Calculated properties

According to LAK, Zr$_2$TiN$_3$ [P$\bar{6}$2c] (remark: doubtful: it includes the strain energy of another functional's geometry) has an energy of mixing from TiN and ZrN in the P-62m structure of 54.72 meV/atom.